When orthorhombic Y₅SiBi₂ (Pnma) is calculated with r²SCAN+rVV10, the field gradient Vzz (Si) is 1.68 ×10²¹ V/m², the field gradient's asymmetry (Si) is 0.12, the field gradient Vzz (Bi) is -11.1 ×10²¹ V/m², the field gradient's asymmetry (Bi) is 0.91, the quadrupole coupling size (Bi) is 113 MHz and the highest NQR line (Bi) is 17.5 MHz.
We ran r²SCAN on Cs4UO5 (I4/m) and found that its field gradient Vzz (Cs) is 18.1 ×10²¹ V/m², its field gradient's asymmetry (Cs) is 0.09, its quadrupole coupling size (Cs) is 1.50 MHz, its highest NQR line (Cs) is 0.321 MHz, its field gradient Vzz (U) is 33.7 ×10²¹ V/m² and its field gradient's asymmetry (U) is 0.00.